{"compound": "Dy2B4C", "space_group": "#71", "method": "r²SCAN with spin–orbit coupling", "remark": "The undoped crystal's own electrons and holes change the coefficient by 10 μV/K or more up to 10²¹ per cm³ at 300 K, up to 10²¹ at 600 K and up to 10²¹ at 900 K, and the second set's often at heavier doping and lower temperature too. Those values, of which some even have their sign reversed, hang on the overlap, and on giving electrons and holes the same relaxation time. r2SCAN can close a real gap", "Seebeck coefficient along c at zero doping and T = 300 K [uV/K]": -6, "Seebeck coefficient along c at zero doping and T = 600 K [uV/K]": -10, "Seebeck coefficient along c at zero doping and T = 900 K [uV/K]": -14}
{"compound": "stannite-type ZnCu2GeTe4", "method": "HSE06 with spin–orbit coupling", "undoped a-axis Seebeck coefficient at 300 K [uV/K]": -121, "undoped a-axis Seebeck coefficient at 600 K [uV/K]": -88, "undoped a-axis Seebeck coefficient at 900 K [uV/K]": -68, "Seebeck coefficient along c at zero doping and T = 300 K [uV/K]": -68, "Seebeck coefficient along c at zero doping and T = 600 K [uV/K]": -25, "Seebeck coefficient along c at zero doping and T = 900 K [uV/K]": 2}
{"compound": "GaAgTeSe", "space_group": "#9", "method": "HSE06 with spin–orbit coupling", "thermopower S (undoped, T = 600 K) [uV/K]": -655, "thermopower S (undoped, T = 900 K) [uV/K]": -459}
{"compound": "Cu2ZnSnS4", "space_group": "I-4", "method": "r²SCAN with spin–orbit coupling", "remark": "The undoped crystal's own electrons and holes change the coefficient by 10 μV/K or more up to 10¹⁸ per cm³ at 600 K and up to 10¹⁹ at 900 K, and the second set's often at heavier doping and lower temperature too. Those values, of which some even have their sign reversed, hang on the gap, and on giving electrons and holes the same relaxation time. r2SCAN usually makes a gap too narrow. HSE06 gives these bands a gap of 1.32 eV", "undoped a-axis Seebeck coefficient at 300 K [uV/K]": -592, "undoped a-axis Seebeck coefficient at 600 K [uV/K]": -270, "undoped a-axis Seebeck coefficient at 900 K [uV/K]": -175, "Seebeck coefficient along c at zero doping and T = 300 K [uV/K]": -543, "Seebeck coefficient along c at zero doping and T = 600 K [uV/K]": -257, "Seebeck coefficient along c at zero doping and T = 900 K [uV/K]": -147}
{"compound": "Bi2Te3-type In2Te3", "space_group": "R-3m", "method": "r²SCAN with spin–orbit coupling", "remark": "The undoped crystal's own electrons and holes change the coefficient by 10 μV/K or more up to 10²¹ per cm³ at 300 K, up to 10²¹ at 600 K and up to 10²¹ at 900 K, and the second set's often at heavier doping and lower temperature too. Those values hang on the overlap, and on giving electrons and holes the same relaxation time. r2SCAN can close a real gap. HSE06 gives these bands no gap", "thermopower S (undoped, T = 300 K) [uV/K]": 4, "thermopower S (undoped, T = 600 K) [uV/K]": 5, "thermopower S (undoped, T = 900 K) [uV/K]": 2}
{"compound": "Sr2Ba2P2O", "space_group": "#139", "method": "r²SCAN with spin–orbit coupling", "remark": "The undoped crystal's own electrons and holes change the coefficient by 10 μV/K or more up to 10¹⁸ per cm³ at 900 K, and the second set's often at heavier doping and lower temperature too. Those values hang on the gap, and on giving electrons and holes the same relaxation time. r2SCAN usually makes a gap too narrow. HSE06 gives these bands a gap of 1.19 eV", "thermopower S (undoped, T = 600 K) [uV/K]": -256, "thermopower S (undoped, T = 900 K) [uV/K]": -245}
{"compound": "Si2BP", "space_group": "#122", "method": "r²SCAN with spin–orbit coupling", "remark": "The undoped crystal's own electrons and holes change the coefficient by 10 μV/K or more up to 10¹⁸ per cm³ at 600 K and up to 10¹⁹ at 900 K, and the second set's often at heavier doping and lower temperature too. Those values hang on the gap, and on giving electrons and holes the same relaxation time. r2SCAN usually makes a gap too narrow. HSE06 gives these bands a gap of 0.93 eV", "undoped a-axis Seebeck coefficient at 300 K [uV/K]": -232, "undoped a-axis Seebeck coefficient at 600 K [uV/K]": -109, "undoped a-axis Seebeck coefficient at 900 K [uV/K]": -64, "Seebeck coefficient along c at zero doping and T = 300 K [uV/K]": 752, "Seebeck coefficient along c at zero doping and T = 600 K [uV/K]": 384, "Seebeck coefficient along c at zero doping and T = 900 K [uV/K]": 289}
{"compound": "CdS", "space_group": "#160", "method": "r²SCAN with spin–orbit coupling", "thermopower S (undoped, T = 900 K) [uV/K]": -655}
{"compound": "Ag2BaSiSe4", "space_group": "#23", "method": "r²SCAN with spin–orbit coupling", "remark": "The undoped crystal's own electrons and holes change the coefficient by 10 μV/K or more up to 10¹⁸ per cm³ at 900 K, and the second set's often at heavier doping and lower temperature too. Those values hang on the gap, and on giving electrons and holes the same relaxation time. r2SCAN usually makes a gap too narrow. HSE06 gives these bands a gap of 1.23 eV", "undoped a-axis Seebeck coefficient at 600 K [uV/K]": -227, "undoped a-axis Seebeck coefficient at 900 K [uV/K]": -150, "intrinsic Seebeck coefficient along the b axis at 600 K [uV/K]": -104, "intrinsic Seebeck coefficient along the b axis at 900 K [uV/K]": -56, "Seebeck coefficient along c at zero doping and T = 600 K [uV/K]": -122, "Seebeck coefficient along c at zero doping and T = 900 K [uV/K]": -93}
{"compound": "CaSc2Se4", "space_group": "P2/m", "method": "HSE06 with spin–orbit coupling", "thermopower S (undoped, best-conducting direction, 900 K) [uV/K]": -245, "intrinsic Seebeck coefficient along the second most conductive axis at 900 K [uV/K]": 30, "thermoelectric power of the undoped crystal along its least conducting principal axis at 900 K [uV/K]": -124}
{"compound": "TaCu3Te2Se2", "space_group": "#35", "method": "HSE06 with spin–orbit coupling", "thermopower S (undoped, T = 900 K) [uV/K]": 406}
{"compound": "Sn5TeS4", "space_group": "#12", "method": "HSE06 with spin–orbit coupling", "thermopower S (undoped, T = 300 K) [uV/K]": -15, "thermopower S (undoped, T = 600 K) [uV/K]": 7, "thermopower S (undoped, T = 900 K) [uV/K]": 12}